Calculated properties

Crystal & Symmetry & System & Method & Remark & Result \\
\hline
hexagonal Au$_{3}$Al & P$\bar{6}$m2 & - & MACE-MPA-0 (machine-learned potential) & - & formation energy from the elements -0.2 eV/atom \\
tetragonal LaLu$_{2}$In & P4/mmm & - & HSE12s & - & bulk modulus B$_{0}$ 42 GPa \\
monoclinic HfTi$_{2}$O$_{6}$ & Cm & - & DFT-LDA & - & directionally averaged hole effective mass (harmonic mean) 1.567 m0 \\
tetragonal Ti$_{2}$Si & P4/nmm & - & r2SCAN meta-GGA & - & density ρ 4.375 g/cm3; ⟨d$_{NN}$⟩ 2.596 Å; unit-cell edge length a 3.649 Å; c 7.058 Å; smallest separation between any titanium atom and another atom 2.580 Å \\
tetragonal B$_{2}$NP & P$\bar{4}$m2 & - & DFT (PBEsol) & doubtful & electron effective mass m* 0.31 m0 \\
monoclinic Mg$_{10}$GdY & C2/m & - & MACE-MPA-0 (machine-learned potential) & - & formation energy from the elements 0.0 eV/atom \\
orthorhombic CdZnTe$_{2}$ & Pmm2 & -2% biaxial strain in the (001) plane & DFT (PBEsol) & - & calculated minimum direct energy gap 0.830 eV \\
tetragonal Rb$_{2}$CdO$_{2}$ & I4/mmm & - & revTPSS & doubtful: it includes the strain energy of another functional's geometry & formation energy from the elements -1.0 eV/atom \\
monoclinic NaLi$_{2}$Nb$_{3}$O$_{6}$ & Cm & - & DFT (PBEsol) & - & calculated energy band gap 1.6 eV \\
cubic ZnRh$_{2}$In & Fm$\bar{3}$m & - & HSE06 hybrid DFT & - & D(E) averaged from about 0.2 eV below to about 0.2 eV above E$_{F}$ 0.257 states/eV per atom; Fermi velocity averaged over the Fermi surface 8.566 10⁵ m/s \\
orthorhombic ZnCdI$_{4}$ & P222$_{1}$ & on the lattice of ZnCdAt4 & DD-RSH-CAM & - & calculated energy band gap 4.7 eV \\
rhombohedral CaMgSe$_{2}$ & R3m & - & GLLB-SC & - & electron effective mass m* 0.73 m0 \\